Computed values

[PBEsol] In₃GaNAs₃ in Cm, #8 (remark: doubtful: the cell and its end members may not have kept one structure): ΔE_mix vs. Cm Ga₄NAs₃ and Cm In₄NAs₃ = 71.71 meV atom⁻¹